Computed values

[PBE] hexagonal ScHfSi in #194: density of states within about 0.4 eV of the Fermi energy = 0.864 states/eV per atom
[r2SCAN+D3(BJ)] monoclinic Mo4S4SeTe3 in #6, neutral Te vacancy (site 3 of 3), 24-atom cell, from the pure elements: formation enthalpy = 2.39 eV